Relaxed structures from a DFT study of Li on Zn's site next to Sn on Ga's site in InGaZnO4 (P2/m)

They can include metastable forms and reference structures, such as a clean host or a free molecule. Learned potentials proposed many of the starting structures, and made any amorphous part.

A periodic cell (Ga23In24LiO96SnZn23, charge +1, net moment 1 μB), relaxed in HSE06:
168
Lattice="-6.6269 -7.6318 8.5523 -6.6422 7.5823 -8.6074 -3.3892 -9.5682 -8.6349" pbc="T T T"
O -10.006 -2.045 -14.944
O -13.321 -5.788 -12.848
O -6.703 -5.778 -12.807
O -8.372 -2.914 -12.816
O -10.017 -0.076 -12.77
O -10.026 -5.77 -12.701
O -11.654 -2.922 -12.635
O -8.31 2.825 -12.634
In -8.359 -4.824 -11.716
In -6.69 -1.965 -11.685
In -11.678 -4.852 -11.65
In -9.997 -1.995 -11.618
In -8.314 0.908 -11.623
O -11.71 -6.771 -10.695
O -6.718 -3.881 -10.688
O -8.359 -1.021 -10.666
O -8.364 -6.723 -10.58
O -10.002 -3.897 -10.552
Zn -11.676 -6.742 -8.707
Zn -5.049 -6.697 -8.732
Zn -6.69 -3.855 -8.705
Zn -8.335 -1.015 -8.673
Ga -13.372 -9.614 -8.647
Ga -6.81 -9.532 -8.643
Ga -8.387 -6.709 -8.641
Ga -10.018 -3.88 -8.603
Ga -11.667 -1.03 -8.6
Ga -5.028 -1.015 -8.598
Ga -6.664 1.828 -8.58
Ga -8.324 4.6 -8.604
O -13.401 -7.724 -8.438
O -6.773 -7.675 -8.415
O -8.403 -4.844 -8.407
O -10.054 -2 -8.434
O -6.699 3.708 -8.375
O -9.966 -7.653 -8.327
O -11.618 -4.805 -8.321
O -4.982 -4.771 -8.289
O -6.628 -1.927 -8.29
O -8.277 0.925 -8.295
O -13.37 -9.608 -6.453
O -6.69 -9.628 -6.533
O -8.4 -6.74 -6.45
O -10.04 -3.882 -6.459
O -11.681 -1.037 -6.47
O -8.356 4.734 -6.51
O -9.94 -9.543 -6.359
O -14.933 -6.717 -6.417
O -11.581 -6.688 -6.363
O -3.404 -3.872 -6.412
O -13.235 -3.831 -6.36
O -5.051 -1.02 -6.422
O -6.701 1.832 -6.428
O -5.053 -6.632 -6.33
O -6.631 -3.802 -6.327
O -8.271 -0.966 -6.336
O -9.907 1.888 -6.33
O -4.923 4.736 -6.293
Ga -14.953 -10.588 -6.242
Ga -8.339 -10.528 -6.177
Ga -9.986 -7.667 -6.151
Sn -3.352 -7.654 -6.186
Zn -11.664 -10.543 -6.106
Zn -13.253 -7.694 -6.069
Zn -6.741 -7.679 -6.051
Ga -11.63 -4.809 -6.148
Zn -8.338 -4.803 -6.061
Ga -5.027 -4.736 -6.12
Ga -6.657 -1.925 -6.128
Ga -8.299 0.911 -6.129
Zn -9.984 -1.952 -6.039
Zn -3.343 -1.927 -6.036
Zn -4.989 0.915 -6.041
Zn -6.641 3.768 -6.048
Zn -5.056 -10.558 -5.948
O -8.321 -10.513 -4.24
O -9.996 -7.674 -4.211
O -11.643 -4.822 -4.21
O -5.015 -4.799 -4.18
O -13.288 -1.972 -4.213
O -6.664 -1.939 -4.184
O -8.303 0.909 -4.191
O -9.991 -13.394 -4.118
O -11.632 -10.527 -4.119
O -13.287 -7.663 -4.087
O -6.65 -7.666 -4.078
O -8.307 -4.793 -4.076
O -9.967 -1.932 -4.062
O -11.601 0.908 -4.08
O -4.962 0.935 -4.052
O -3.308 -1.91 -4.043
In -11.665 -12.445 -3.136
In -8.349 -12.428 -3.14
In -9.998 -9.579 -3.108
In -11.639 -6.726 -3.082
In -8.336 -6.711 -3.085
In -13.282 -3.865 -3.094
In -9.98 -3.853 -3.076
In -6.671 -3.84 -3.066
In -3.35 -3.829 -3.056
In -8.316 -0.991 -3.064
In -4.997 -0.982 -3.068
In -9.951 1.857 -3.099
In -6.64 1.874 -3.064
In -3.323 1.895 -3.065
In -6.688 -9.566 -3.037
In -5.036 -6.692 -3.027
In -11.643 -0.994 -3.037
O -11.695 -14.361 -2.132
O -6.724 -11.499 -2.083
O -8.366 -8.629 -2.085
O -10.003 -5.774 -2.084
O -3.37 -5.756 -2.062
O -11.655 -2.926 -2.076
O -5.018 -2.895 -2.061
O -6.664 -0.042 -2.066
O -8.347 -14.331 -2.018
O -9.992 -11.489 -1.999
O -11.648 -8.64 -1.985
O -13.288 -5.768 -1.969
O -9.959 -0.03 -1.95
O -5.012 -8.601 -1.944
O -6.676 -5.748 -1.948
O -8.313 -2.891 -1.948
O -1.676 -2.857 -1.902
O -3.318 -0.015 -1.913
Li -13.161 -0.029 -0.161
Ga -8.328 -14.318 -0.121
Ga -10.008 -11.491 -0.06
Zn -6.681 -11.467 -0.094
Zn -8.335 -8.618 -0.096
Zn -9.978 -5.76 -0.101
Zn -3.352 -5.767 -0.073
Zn -11.622 -2.877 -0.097
Zn -5.004 -2.886 -0.081
Zn -6.668 -0.017 -0.085
Ga -6.679 -5.756 0
Ga -8.325 -2.897 -0.006
O -1.755 -1.01 0.119
O -8.4 -12.462 0.171
O -10.046 -9.619 0.169
O -11.686 -6.769 0.167
O -5.068 -6.73 0.184
O -6.713 -3.873 0.193
O -8.363 -1.012 0.203
O -9.932 -15.216 0.288
O -6.627 -9.533 0.282
O -8.275 -6.683 0.294
O -9.92 -3.825 0.293
O -3.304 -3.829 0.314
O -11.549 -0.967 0.333
O -4.96 -0.942 0.319
O -6.69 -5.772 2.143
O -8.338 -2.912 2.147
O -9.904 -5.726 2.243
O -8.251 -8.576 2.251
O -4.915 -2.837 2.263
Ga -8.292 -6.693 2.439
Ga -9.931 -3.849 2.435
Zn -8.304 -12.355 2.538
Ga -6.636 -9.535 2.456
Zn -4.987 -6.686 2.547
Zn -6.638 -3.836 2.534
Ga -3.313 -3.815 2.46
O -8.308 -6.69 4.381
In -8.283 -8.586 5.49
In -6.637 -5.754 5.523
O -6.683 -7.65 6.541

A periodic cell (Ga23In24LiO96SnZn23), relaxed in HSE06:
168
Lattice="-6.6269 -7.6318 8.5523 -6.6422 7.5823 -8.6074 -3.3892 -9.5682 -8.6349" pbc="T T T"
O -9.966 -2.031 -14.881
O -13.351 -5.811 -12.836
O -6.701 -5.788 -12.804
O -8.348 -2.931 -12.81
O -10.013 -0.055 -12.77
O -10.003 -5.786 -12.692
O -11.655 -2.923 -12.704
O -8.312 2.811 -12.648
In -11.682 -4.845 -11.716
In -8.355 -4.833 -11.702
In -10.007 -2.004 -11.676
In -6.693 -1.969 -11.683
In -8.318 0.907 -11.62
O -11.71 -6.759 -10.707
O -6.714 -3.886 -10.68
O -8.373 -1.03 -10.681
O -8.356 -6.733 -10.572
O -10.011 -3.894 -10.57
Ga -13.377 -9.621 -8.653
Zn -11.673 -6.743 -8.723
Zn -5.059 -6.714 -8.731
Zn -6.693 -3.861 -8.699
Zn -8.34 -1.012 -8.69
Ga -8.369 -6.739 -8.633
Ga -10.018 -3.886 -8.627
Ga -5.032 -1.007 -8.598
Ga -6.677 1.859 -8.582
O -13.397 -7.729 -8.448
O -6.758 -7.712 -8.41
O -8.406 -4.856 -8.42
O -10.055 -2.006 -8.433
O -6.719 3.738 -8.386
O -9.967 -7.658 -8.33
O -11.617 -4.807 -8.322
O -4.985 -4.78 -8.285
O -6.633 -1.926 -8.298
O -8.277 0.925 -8.309
O -13.362 -9.611 -6.458
O -8.407 -6.733 -6.459
O -10.039 -3.883 -6.462
O -11.684 -1.037 -6.477
O -6.757 -9.592 -6.429
O -9.956 -9.547 -6.364
O -14.928 -6.716 -6.437
O -11.584 -6.688 -6.364
O -3.404 -3.869 -6.423
O -13.235 -3.83 -6.367
O -5.05 -1.02 -6.435
O -6.701 1.827 -6.443
O -8.35 4.657 -6.414
O -5.053 -6.629 -6.319
O -6.633 -3.8 -6.333
O -8.271 -0.964 -6.342
O -9.914 1.878 -6.349
O -4.918 4.732 -6.291
Ga -14.946 -10.59 -6.245
Ga -8.349 -10.526 -6.17
Ga -9.989 -7.671 -6.158
Sn -3.35 -7.652 -6.188
Ga -11.631 -4.809 -6.158
Zn -5.069 -10.563 -6.119
Zn -11.666 -10.547 -6.103
Zn -13.253 -7.697 -6.073
Zn -8.342 -4.802 -6.065
Ga -5.026 -4.738 -6.12
Zn -9.986 -1.952 -6.056
Ga -6.658 -1.922 -6.133
Ga -8.301 0.914 -6.138
Zn -6.749 -7.675 -6.049
Zn -3.341 -1.924 -6.032
Zn -4.992 0.917 -6.047
Zn -6.64 3.763 -6.045
O -8.359 -10.531 -4.222
O -9.997 -7.675 -4.215
O -11.646 -4.822 -4.217
O -5.013 -4.791 -4.182
O -13.293 -1.971 -4.22
O -6.662 -1.936 -4.191
O -8.302 0.911 -4.198
O -9.997 -13.401 -4.118
O -11.637 -10.532 -4.114
O -13.29 -7.667 -4.091
O -6.653 -7.639 -4.069
O -8.306 -4.791 -4.08
O -9.963 -1.932 -4.075
O -11.59 0.912 -4.095
O -4.971 0.937 -4.064
O -3.307 -1.909 -4.049
In -11.667 -12.453 -3.132
In -8.356 -12.435 -3.13
In -10.001 -9.583 -3.099
In -6.683 -9.573 -3.099
In -11.643 -6.724 -3.09
In -8.337 -6.711 -3.08
In -13.292 -3.863 -3.095
In -9.982 -3.852 -3.084
In -6.668 -3.836 -3.069
In -3.342 -3.825 -3.051
In -11.643 -0.993 -3.054
In -8.315 -0.989 -3.071
In -4.99 -0.977 -3.063
In -9.953 1.856 -3.094
In -6.639 1.872 -3.058
In -3.324 1.88 -3.061
In -5.034 -6.688 -3.02
In -1.659 -0.959 -3.011
O -11.695 -14.367 -2.132
O -6.713 -11.495 -2.105
O -8.356 -8.636 -2.095
O -10.005 -5.773 -2.09
O -3.371 -5.75 -2.058
O -11.652 -2.925 -2.086
O -5.022 -2.894 -2.063
O -6.667 -0.044 -2.066
O -8.354 -14.337 -2.012
O -10.003 -11.496 -1.991
O -11.651 -8.636 -1.987
O -5.01 -8.612 -1.965
O -13.288 -5.768 -1.975
O -8.314 -2.891 -1.956
O -9.957 -0.035 -1.957
O -6.678 -5.739 -1.948
O -1.679 -2.877 -1.928
O -3.334 -0.012 -1.934
Li -13.27 -0.107 -0.171
Ga -8.335 -14.328 -0.115
Ga -10.012 -11.494 -0.054
Zn -6.676 -11.467 -0.12
Zn -8.33 -8.62 -0.107
Zn -9.981 -5.757 -0.103
Zn -3.344 -5.733 -0.066
Zn -11.636 -2.877 -0.102
Zn -4.991 -2.876 -0.076
Zn -6.64 -0.028 -0.081
Ga -5.024 -8.614 -0.017
Ga -6.679 -5.753 -0.002
Ga -8.326 -2.896 -0.013
Ga -1.687 -2.856 0.016
Ga -3.314 -0.035 0.007
O -8.397 -12.462 0.161
O -10.049 -9.616 0.157
O -11.695 -6.758 0.159
O -5.065 -6.731 0.167
O -6.712 -3.869 0.19
O -8.36 -1.014 0.194
O -1.742 -1.005 0.25
O -9.941 -15.22 0.291
O -6.622 -9.536 0.273
O -8.276 -6.683 0.281
O -9.921 -3.822 0.284
O -3.288 -3.799 0.315
O -11.554 -0.969 0.332
O -4.932 -0.939 0.322
O -6.692 -5.774 2.135
O -8.34 -2.915 2.148
O -8.251 -8.578 2.23
O -9.903 -5.728 2.234
O -4.921 -2.841 2.274
Ga -8.293 -6.698 2.442
Ga -9.932 -3.851 2.438
Zn -8.302 -12.356 2.531
Ga -6.637 -9.536 2.454
Zn -4.987 -6.69 2.538
Zn -6.636 -3.836 2.533
Ga -3.313 -3.823 2.462
O -8.309 -6.698 4.376
In -6.636 -5.761 5.516
O -6.658 -7.642 6.516
